DFT results

1. amorphous oxide with a metal composition of In:Ga:Zn = 3:1:1, O atom (bonded to 2 In and 1 Ga; 2.79 Å from the defect) at an O vacancy (charge 0; the missing O was bonded to 3 In and 1 Zn; nearest metals In at 1.8 Å, In at 2.1 Å, Zn at 2.4 Å, In at 2.4 Å and Ga at 2.9 Å): r2SCAN (remark: not checked against measurements; a learned potential made the glass; with the core hole its sign may differ) initial-state contribution to the O 1s binding energy shift from the average over O atoms in the defect-free film 0.29 eV, O 1s binding energy shift without final-state effects, relative to the same atom in the absence of the defect 0.41 eV